Calculated properties

At the r2SCAN meta-GGA level, (100) cleavage through a layer of substitutional Ru on Ti sites in cubic titanium nitride (TiN) (Fm-3m) (1 Ru per 4 primitive 2D cells (2.79 nm⁻²), neutral cell, 2.12 Å interlayer gap at the cut, mixed Ti/N termination on both sides, unseparated crystal containing Ru) shows a Bader charge on Ru of 0.99 e, a closest Ru-N contact of 2.153 Å and an out-of-plane expansion at the sheet of 0.03 Å.
At the r2SCAN meta-GGA level, Ru_i in orthorhombic titanium silicide (TiSi) (Pnma) shows a Bader charge on Ru of -1.49 e, a magnetic moment on the Ru atom of 0 Bohr magnetons, a V_rel of 22.8 Å³, a closest Ru-Si contact of 2.32 Å and a closest Ru-Ti contact of 2.35 Å.